DFT results

With r2SCAN+rVV10, we obtain for wurtzite GaN with Sr on 4.17% of the cation sites and Sn on 4.17% of the cation sites (stress-free, one quasi-random Ga44Sr2Sn2N48 cell, lowest unconstrained path found for polarization reversal in 48 formula units) (remark: not checked against measurements) a ferroelectric switching energy barrier of 104.0 meV per formula unit.
Calculations on polar orthorhombic (Pca21) HfO2 with Ce on 6.25% of the cation sites ((001) film at +3% biaxial strain, one quasi-random Hf30Ce2O64 cell, uniform polarization reversal with the polar and spacer layers swapping roles) with DFT (LDA) (remark: not checked against measurements) yield a ferroelectric switching energy barrier of 12.8 meV per formula unit, a reaction energy of polarization switching, E$_{final}$ − E$_{initial}$, without dopant rearrangement of 0.0 meV per formula unit and a spontaneous polarisation along c, taken as half the switched charge of 44.4 μC/cm2.
Calculations on wurtzite ZnO doped with 25% Be on the cation sites ((0001)-oriented film at -1% biaxial strain, single Zn$_{36}$Be$_{12}$O$_{48}$ special quasirandom structure, lowest unconstrained polarization-switching path found for 48 formula units) with r2SCAN+rVV10 (remark: not checked against measurements) yield a ferroelectric switching energy barrier of 55.1 meV per formula unit.
Calculations on wurtzite-structure Al$_{0.67}$Sc$_{0.33}$N containing 2.08 at.% calcium and 2.08 at.% silicon relative to total cations (stress-free, one Al$_{30}$Sc$_{16}$SiCaN$_{48}$ SQS, most favourable unconstrained ferroelectric reversal path identified in a cell of 48 f.u.) with DFT-r2SCAN (remark: not checked against measurements) yield a ferroelectric switching energy barrier of 67.2 meV per formula unit.
With DFT (LDA), we obtain for polar Pca2₁ HfO$_{2}$ containing In on 6.25% of cation sites together with compensating O-site vacancies on 1.56% of O sites (biaxially strained (+2%) (001) film, single Hf$_{30}$In$_{2}$O$_{63}$ SQS, coherent polarization reversal by exchange of the polar and nonpolar spacer layers) (remark: not checked against measurements) a ferroelectric switching energy barrier of 32.8 meV per formula unit, a reaction energy of polarization switching, E$_{final}$ − E$_{initial}$, without dopant rearrangement of 4.4 meV per formula unit and a spontaneous polarisation along c, taken as half the switched charge of 47.8 μC/cm2.
With DFT-r2SCAN, we obtain for wurtzite-structure AlN containing 12.5 at.% beryllium and 12.5 at.% zirconium relative to total cations (no applied stress, one quasirandom Al$_{36}$Be$_{6}$Zr$_{6}$N$_{48}$ supercell, single-domain homogeneous reversal by way of the h-BN-type structure) (remark: not checked against measurements) a ferroelectric switching energy barrier of 181.5 meV per formula unit, a reaction energy of polarization switching, E$_{final}$ − E$_{initial}$, without dopant rearrangement of -3.6 meV per formula unit and a spontaneous polarisation along c, taken as half the switched charge of 120.1 μC/cm2.
With DFT-r2SCAN, we obtain for wurtzite AlN with Mg on 8.33% of the cation sites and Zr on 8.33% of the cation sites ((0001) film at 0% biaxial strain, one quasi-random Al40Mg4Zr4N48 cell, lowest unconstrained path found for polarization reversal in 48 formula units) (remark: not checked against measurements) a ferroelectric switching energy barrier of 79.1 meV per formula unit.
Calculations on wurtzite-structure GaN containing 16.7 at.% magnesium and 8.33 at.% tantalum relative to total cations (no applied stress, one quasirandom Ga$_{36}$Mg$_{8}$Ta$_{4}$N$_{48}$ supercell, single-domain homogeneous reversal by way of the h-BN-type structure) with r2SCAN+rVV10 (remark: not checked against measurements) yield a ferroelectric switching energy barrier of 318.7 meV per formula unit, a reaction energy of polarization switching, E$_{final}$ − E$_{initial}$, without dopant rearrangement of 4.6 meV per formula unit and a spontaneous polarisation along c, taken as half the switched charge of 129.0 μC/cm2.